First-principles data

1. hexagonal BaNiSe3 (P63/mmc): DFT-LDA computed band gap Eg 0.00 eV
2. monoclinic Ca2LuRuO6 (C2/m): GGA-PBEsol magnetic moment 0.30 μB per atom